Calculated properties

formula  symmetry  system  theory  remark  result
tetragonal Al4NiPtRu2(110) slab  P4mm, #99  film 6.4 angstroms in thickness  r2SCAN  doubtful  density of states within about 0.2 eV of the Fermi energy 0.406 states/eV per atom
AlC2Zr3 MAX phase  -  Bi-for-Zr substitution (6-fold site), 1-in-18 replacement  HSE06  -  density of states within about 0.4 eV of the Fermi energy 0.238 states/eV per atom
orthorhombic InSbTe3  Pnma, #62  2D slab, 3 ML  HISS  -  theoretical minimum direct band gap 1.338 eV; mh* (harmonic average over directions) 0.386 mₑ
stannite Cu2ZnGeSe4  I-42m  Al substituting for Ge, 1 in 4  HSE06  doubtful: it includes the strain energy of another functional's geometry  energy of substitution -1.17 eV